{"compound": "CuPt", "space_group": "P4/mmm", "method": "PBE", "remark": "doubtful: the cell and its end members may not have kept one structure", "energy of mixing from Pt and Cu in the Fm-3m structure [meV/atom]": -122.6}